DFT results

When a molybdenum substitutional on indium in ordered In0.75Al0.25As [P-43m, no. 215] (alloy with ordered site occupancies) is calculated with r2SCAN+rVV10 with HSE06 band edges (remark: a further charge may be stable), the highest stable charge state is 1 e and the lower limit of the stable charge states is 0.00 e.